Simulation summary

Calculations on the reaction O-H* + Hf(MeCp)2Me(OMe) → O-Hf(MeCp)2Me* + MeOH (Hf(MeCp)2Me(OMe) = methoxo(methyl)bis(methylcyclopentadienyl)hafnium) at a full inhibitor layer of (dimethylamino)trimethylsilane (bound by SiMe3(NMe2) + H* → SiC3H9* + C2H7N; 2.8 per nm²), less one molecule per cell, on a-SiO2 (4.1 OH/nm²) (surface cell area 1.45 nm²) with optB88-vdW//r2SCAN+rVV10 (remark: not checked against measurements; an unconfirmed saddle; one patch of a glass that a learned potential made; the slab has a lower form) yield a TS energy relative to separated reactants of -0.47 eV, a surface reaction barrier starting from the adsorbed state of 0.79 eV and a TS energy on the inhibited surface relative to that on the uninhibited surface, each at its best site of 0.69 eV.
With ωB97M-V//ωB97X-D3(BJ), we obtain for the gas-phase dissociation SiI(OMe)3⁻ → SiI(OMe)2⁻ + OCH3 (remark: not checked against measurements; the ion is at best metastable) an energy of dissociation at 0 K of 2.51 eV.
Calculations on one Kr atom in SiCO glass without hydrogen (carbon content 9 at.%, represented by Si42C10O64) (at one cell's lowest site, centred 3.46 Å from the nearest atom of the undisturbed glass, closest contacts Kr to O 3.47 Å and Kr to O 3.61 Å) with PBE0-D3(BJ) on r2SCAN+rVV10 geometries (remark: not checked against measurements; the glass is a bond-switching model) yield a solution energy (relative to the free gas, negative if bound) of -0.35 eV.
With RPBE-D3//r2SCAN+rVV10, we obtain for BMe3 adsorbed on hydroxylated monoclinic ZrO2(-111), with 4.5 bridging OH per nm² (adsorbed as the whole molecule, 0.75 per square nanometre) (remark: not checked against measurements; a bond of the surface opens) an energy of adsorption, negative when adsorption is favorable of -0.72 eV.
With LAK on r2SCAN geometries, we obtain for an O atom (bonded to 3 In and 1 Zn; 3.56 Å from the defect) at an O vacancy holding one H (charge -1; as H on metal; the missing O was bonded to 1 In, 1 Ga and 1 Zn; nearest metals Zn at 1.8 Å, In at 1.8 Å, In at 2.8 Å, In at 2.9 Å and Ga at 3.1 Å) in amorphous indium gallium zinc oxide with an atomic ratio of In:Ga:Zn = 4:2:3 (remark: such values missed their lab check; a learned potential made the glass; metals trap two of the electrons, and in HSE06 such forms are almost never as stable as charge +1) a ¹⁷O quadrupole coupling constant (C_Q) of -2.81 MHz.
With ωB97M-V//ωB97X-D3(BJ), we obtain for the gas-phase dissociative ionization e⁻ + CuCl(NH2) → CuCl⁺ + NH2 + 2 e⁻ (remark: not checked against measurements; the double hybrid and the other functionals disagree) a thermochemical onset at 0 K of 12.32 eV.
Calculations on the vacancy–S complex (V_N–S_N) in w-AlN (charge 0, atom: S with 4 Al at 2.21 to 2.31 Å, part of the defect) with HSE06 ΔSCF on r2SCAN geometries (remark: such values missed their lab check, which had only other elements) yield a S 2p BE shift referenced to the sulfur-on-nitrogen defect with charge +1 of -0.58 eV.
Calculations on the etch step (*N)2(*NH)SiF + H2O(g) + H2O(g) → (*N)2SiF(OH)···*NH2 + H2O(g) (H2O adding across the Si-N back bond (to *NH), with a second H2O as the proton's relay) on β-Si3N4(0001) with 6.0 NH2 and 6.0 NH per nm² (1.50 nm² cell) with HSE06-D3(BJ)//r2SCAN+rVV10 (remark: r2SCAN+rVV10 missed its lab check on barriers; a lower path may exist) yield an E(TS) − E(adsorbed state) of 1.83 eV, a TS energy relative to separated reactants of 0.91 eV and an energy barrier of the back reaction from the adsorbed products of 0.70 eV.
Calculations on Fe diffusing by the vacancy mechanism in cubic NiAl (Pm-3m, no. 221) (substitutional on the Ni site, paired with V_Ni) with DFT-r2SCAN yield a magnetic moment of Fe at the transition state of 1.44 μ_B, a relaxation volume at the saddle point of 4.0 Å³, a d_min(Fe-Al) at the TS of 2.41 Å and a d_min(Fe-Ni) at the TS of 2.85 Å.
Calculations on a single F atom inserted into amorphous W2N (in one cell, at the most stable site, with nearby atoms W 2.22, W 2.26, N 2.42, N 2.47, N 2.52, W 2.58 Å away, without zero-point energy) with RPBE on rescaled r2SCAN geometries (remark: not checked against measurements; the glass itself settled at a site, which makes this unsure; a most stable site has a host atom moved to another place, and a lower one may have been missed; a learned potential made the glass) yield a lowest site solution energy per atom referenced to gaseous F2 of -2.33 eV.
Calculations on Nb at the Ru position (Nb_Ru) in B2 RuAl with DFT-PBEsol (remark: not checked against measurements) yield a diagonal component of the isotropic elastic dipole tensor, P11 = P22 = P33 (positive for lattice expansion) of 9.4 eV.
With (RPA+rSE)@PBEsol//r2SCAN+rVV10, we obtain for the reaction 1/2 F2(g) → F(surface) on initially bare Si0.5Ge0.5(100), with buckled dimers (p(2×2)), after adsorbing 6.5 F per nm² (1.23 nm² cell) (remark: r2SCAN+rVV10 missed its lab check on metals; a rebuilt layer, which a real surface needn't reach; one random arrangement of the alloy) an average ΔE of reaction over the coverage range from zero to the present coverage of -4.42 eV.
Calculations on Ir adatom on a free-standing 1H-MoTe2 monolayer with a V_Te2 column vacancy (top and bottom Te of the same column missing) (adsorption minimum, periodically repeated 61-atom sheet) with HSE06+rVV10 on r2SCAN+rVV10 geometries yield an E_HOMO − E_vac (atom side) of -5.27 eV and a lowest unoccupied level relative to vacuum on the atom side of -4.24 eV.
With transition-state theory on r2SCAN+rVV10, we obtain for the reaction Si-O + HF → Si-F + H-O of one molecule with one Si-O bond in amorphous SiOₓ with x = 1.5 (modelled as Si44O66) (at one 1.63 Å bond picked as typical, with the attacked Si bonded to 3 O and 1 Si, and the leaving O to 2 Si at an angle of 137° to the bond) (remark: not checked against measurements; the glass is a bond-switching model; no tunnelling or back reaction) a log10 of the attempt frequency in s⁻¹ at 900 °C, including the zero-point energy factor of 11.9.
Calculations on a free pair of neutral argon and gallium atoms (b = 0 trajectory on the lowest electronic state found, as a function of relative translational energy) with scalar-relativistic PBE0 (remark: not checked against measurements) yield a minimum internuclear distance at a collision energy of 1000 eV of 0.513 Å and a minimum internuclear distance at a collision energy of 3000 eV of 0.3407 Å.
With r2SCAN+rVV10, we obtain for (2,4-dimethylpentadienyl)(ethylcyclopentadienyl)ruthenium adsorbed on bare Mo(110) (adsorbed as the whole molecule, 0.89 per square nanometre) (remark: partly dissociated, with a bond stretched by over 18%) an E_def(surface) of 0.39 eV, a ΔE_def of the adsorbate of 8.05 eV, an E_int between the deformed adsorbate and surface of -12.05 eV and a nonlocal dispersion component of E_ads of -1.37 eV.
Calculations on gaseous Ru(OH) (name: hydroxoruthenium) with binary-encounter-Bethe (BEB) theory on Hartree-Fock orbitals with an ωB97M-V threshold (remark: not checked against measurements; Hartree-Fock's electronic state may differ from DFT's) yield a 50 eV total electron ionisation (EI) cross-section of 7.99 Å², a 70 eV total electron ionisation (EI) cross-section of 8.42 Å², a 100 eV total electron ionisation (EI) cross-section of 8.31 Å², a 200 eV total electron ionisation (EI) cross-section of 6.86 Å², a 500 eV total electron ionisation (EI) cross-section of 4.18 Å² and a 1000 eV total electron ionisation (EI) cross-section of 2.57 Å².
With RPBE//r2SCAN+rVV10, we obtain for the reaction Ti(NMe2)4 → Ti(NMe2)3* + NMe2* (dissociative adsorption) on clean (111) surface of Cu (0.88 nm² supercell) (remark: not checked against measurements) an adsorption energy before reaction (negative if bound) of 1.79 eV, a reaction energy relative to the separated reactants of 2.33 eV and a reaction energy ΔE, separated reactants → product, at the most favorable site found of 1.81 eV.
Calculations on gaseous InMeI2 (name: diiodo(methyl)indium) with ωB97M-V//ωB97X-D3(BJ) yield an In-centred 5p character of the orbital holding the additional electron in the structurally relaxed anion of 29 %, an In-centred 5s character of the orbital holding the additional electron in the structurally relaxed anion of 29 %, an I-centred 5p character of the orbital holding the additional electron in the structurally relaxed anion of 22 %, a C-centred 2p character of the orbital holding the additional electron in the structurally relaxed anion of 9 %, a proportion of the additional electron's orbital in the relaxed negative ion not described by the free atoms' occupied shells of 7 % and an RMS orbital radius of the additional electron in the relaxed negative ion of 2.4 Å.
Calculations on gaseous P(NCO)3 (name: tris(isocyanato)phosphine) with binary-encounter-Bethe (BEB) theory on Hartree-Fock orbitals with an ωB97M-V threshold (remark: not checked against measurements) yield a peak total electron-impact ionisation cross-section of 14.0 Å² and an electron energy at the peak of the ionisation cross section of 93 eV.
With optB86b-vdW, we obtain for monolayer SnSe2 on monolayer GaSe (parallel, AbbA BcA stacking) (site letters run upward, cations lowercase and anions uppercase, layers constrained to equal in-plane lattice constants) (remark: not checked against measurements; sensitive to the choice of valence shells) a vertical separation between the closest atomic planes of neighboring layers of 3.139 Å.
Calculations on an H atom (neighbours Ga at 1.75 Å (which has 4 O), Ga at 1.78 Å (4 O); nearest O at 2.38 and 2.69 Å) at an O vacancy holding one H (charge 0; as H on metal; the missing O was bonded to 3 Ga; nearest metals Ga at 1.9 Å, Ga at 2.0 Å, Ga at 3.0 Å, Ga at 3.0 Å and Ga at 3.0 Å) in amorphous Ga2O3 (a-Ga2O3) with HSE06 on r2SCAN geometries (remark: not checked against measurements; a learned potential made the glass; this form is never the stable one in HSE06) yield a one-third of the trace of the ¹H hyperfine tensor of 11.7 MHz, a smallest-magnitude principal value of the ¹H hyperfine tensor of 8.7 MHz, a ¹H HFCC (intermediate-magnitude principal component) of 9.1 MHz and a ¹H hyperfine coupling tensor principal component (largest in magnitude) of 17.4 MHz.
Calculations on a freestanding 1.11 nm (100) film of cubic W (Im-3m, no. 229) (7 monolayers) with RPBE on rescaled r2SCAN geometries (remark: this method missed its lab check on elements' work functions; the relaxation wasn't fully converged) yield a workfunction ϕ of 3.94 eV.
With DFT-r2SCAN, we obtain for Mg3In (R-3m) a hexagonal lattice constant a of 6.308 Å and a lattice parameter c (hexagonal setting) of 30.918 Å.